DFT results

Cd₅ZnSTe₅ (P3m1, #156) / PET-OMat-S (machine-learned potential) / E_form -0.47 eV atom⁻¹
SrCO3 (R3m) / r2SCAN / E_form -2.45 eV atom⁻¹ [observed: SrCO3 (strontianite, Pnma): formation enthalpy = -2.525 eV/atom (298 K)]
YNiRh (P-6m2, #187) / HISS / elastic stiffness coefficient c13 78.82 GPa / elastic stiffness coefficient c33 141.2 GPa / elastic stiffness coefficient c44 40.86 GPa / isotropic Poisson ratio (VRH) 0.357 / longitudinal wave velocity of the polycrystalline aggregate 4.793 km/s / polycrystalline transverse sound velocity 2.262 km/s
K2PbCl6 (P-3m1) / optB86b-vdW / computed smallest direct gap 0.867 eV
rhombohedral Bi, +1.6% equibiaxial strain in (11-20) / r2SCAN / computed Eg 0.00 eV [observed: unstrained Bi (R-3m): smallest direct gap = 0.01 eV (semimetal, gap at L point, approximate)]
Rb₂P₅N (Fmmm, #69) / r2SCAN / crystal density 2.195 g/cm3 / avg. NN distance rNN 2.215 Å / lattice parameter a 9.079 Å / lattice parameter b 10.60 Å / c-axis lattice parameter 10.69 Å / average distance from N to the nearest atom 1.570 Å
CrNbC₂ (Pmm2, #25) / r²SCAN+rVV10 / E_form 0.02 eV atom⁻¹
Zr₄AsP (Imma, #74) / PBEsol / atomic volume 18.6 Å3/atom
SnPbTi₂O₆ (I4mm, #107) / r2SCAN / harmonic mean of the directional hole effective masses 0.645 mₑ / isotropic shear modulus μ (Hill approximation) 43.71 GPa / Hill-averaged Young's modulus 109.9 GPa / highest Gamma-point phonon wavenumber of the calculated cell 842.3 cm^-1 / excess enthalpy over a mechanical mixture of P4mm PbTiO₃ and P4mm SnTiO₃ -2.940 meV per atom
ZnInF₆ (R-3, #148), under +5.4% shear between [0001] and [1-100] / HSE06 / DOS near EF (about ±0.2 eV) 0.385 states/eV per atom / strain energy 3.813 meV per atom / τ_shear 1.559 GPa
Sc₂TaNbO₈ (P2, #3) / r2SCAN / total (electronic + ionic) dielectric constant 23.7
TaMo2Ga (P4/mmm) / RPA@r²SCAN / E_form -0.09 eV atom⁻¹